PET-MAD-S 1.6 (machine-learned potential) gives ordered Mg0.25Zn0.75O (Cmmm, orthorhombic) (-1.2% uniaxial strain parallel to [100]) an average volume per atom of 9.6 Å3/atom.
HSE12 gives Ba3Sr3O2Se4 (C2) a theoretical band gap of 2.97 eV.
r2SCAN-L predicts that Ga1 Ru1 Ti1 (Imma, orthorhombic) (remark: doubtful: it includes the strain energy of another functional's geometry) has a formation energy per atom of -0.36 eV atom⁻¹.
LDA gives Ba1 Ga1 Pd1 Sr1 (R3m, rhombohedral) (under 4 GPa) a mean density of states in a window of roughly ±0.2 eV centred on E_F of 0.979 states/eV per atom and an average electron speed at the Fermi level of 3.186 10⁵ m/s.
LDA gives fluorite-type platinum dialuminide (Fm-3m, cubic) (ε = -3.6% along [001], all other strain components zero) a mean density of states in a window of roughly ±0.2 eV centred on E_F of 0.382 states/eV per atom, an average electron speed at the Fermi level of 9.987 10⁵ m/s, a strain energy per atom of 14.00 meV atom⁻¹ and a stress along the uniaxial loading direction (positive for tension) of -7.631 GPa.
PBEsol gives C3 Ge3 Pb2 (Fmm2, orthorhombic) (remark: without LO-TO splitting) an ω_max(Γ) of 615 cm^-1.
r2SCAN predicts that NaInTe2 (I4/mcm) has a theoretical lowest direct band-gap energy E_dir of 1.161 eV.
mBJ gives Pb3 Se2 Sn3 Te4 (C2/m, monoclinic) ((010) biaxial strain, ε = +1.5%) a theoretical band gap of 0.53 eV.
r2SCAN predicts that As1 Mo3 P2 (P-6m2, hexagonal) (lattice parameters set to Ta3AsP2 values) has a ρ_0 × λ (∥ c) of 10.23 10⁻¹⁶ Ω m².
HISS+SOC predicts that Ti3Zr (P-6m2) (on the lattice of Sc3Zr) has a mean density of states in a window of roughly ±0.2 eV centred on E_F of 0.838 states/eV per atom and an average electron speed at the Fermi level of 3.167 10⁵ m/s.
PBEsol predicts that Hf2AlN MAX phase (remark: without LO-TO splitting) has an ω_max(Γ) of 548 cm^-1.
PET-OMat-S (machine-learned potential) predicts that In2 N7 Sc3 Y2 (R3m, rhombohedral) has a bulk elastic modulus of 169 GPa.
r2SCAN predicts that Cu1 Ru1 Zn2 (P4/mmm, tetragonal) has a lattice parameter a of 3.953 Å, a c of 3.298 Å, a theoretical density of 9.516 g cm⁻³ and an average nearest-neighbor distance ⟨d_NN⟩ of 2.574 Å.
HSE06 gives O2 Sc6 Ta1 V1 (Fm-3m, cubic) a theoretical band gap of 0.00 eV.
PBEsol predicts that Ag2 Mg1 Se4 Sn1 (I-4, tetragonal) has a formation energy per atom of -0.45 eV atom⁻¹.
r2SCAN+rVV10 gives Ga3 Ni1 Sc2 (P3m1, trigonal) a mean density of states in a window of roughly ±0.2 eV centred on E_F of 0.546 states/eV per atom.
r2SCAN predicts that Zr5In3 (Cmmm) (on the lattice of Ti5In3) (remark: without LO-TO splitting) has an ω_max(Γ) of 269 cm^-1.
PBEsol predicts that Pb1 S4 Sr3 (P4/mmm, tetragonal) has an elastic modulus C13 of 18.51 GPa, an elastic modulus C33 of 126.8 GPa, an elastic modulus C44 of 21.67 GPa, a ν_H of 0.253, a longitudinal sound velocity v_l (polycrystalline) of 4.581 km/s and a speed of sound (shear waves, polycrystal) of 2.635 km/s.
r2SCAN+D3(BJ) gives S10 Sn3 Zr2 (P-3m1, trigonal) an average volume per atom of 22.9 Å3/atom.
PET-MAD-S 1.6 (machine-learned potential) predicts that Pd2 Sn1 Ti1 (I4/mmm, tetragonal) has a min. optical phonon freq. at Γ (imag. as negative) of 99.11 cm^-1.
HSE06 gives Ba3 Mg1 O1 (Pm-3m, cubic) ((001) biaxial strain, ε_∥ = +2%, ε_⊥ = 0) (remark: without LO-TO splitting) an ω_max(Γ) of 141 cm^-1.
MACE-MPA-0 (machine-learned potential) predicts that Cs2 Mg2 O7 Si2 (P-31m, trigonal) has a min. optical phonon freq. at Γ (imag. as negative) of 62.27 cm^-1.
PBEsol gives Ga2 Pt1 Sr1 (R-3m, rhombohedral) a formation energy per atom of -0.68 eV atom⁻¹.
r2SCAN predicts that La1 Pd1 Te1 (P-6m2, hexagonal) has a formation energy per atom of -1.29 eV atom⁻¹.